Simulation summary

## fourth transition state in the aqueous cleavage of the Al-O bond of Al(OH)2(H2O)-OAl(OH)2(H2O) (a cluster model of Al2O3) by HO2⁻ (keeping its O-O bond), 3 further explicit waters, etchant at 1 mol/L, a path on which the metal first binds the new group; at this point: Al-O breaks
ωB97M-V/SMD//B3LYP-D4 results
Al-O Wiberg bond order (bond to the leaving group): 0.13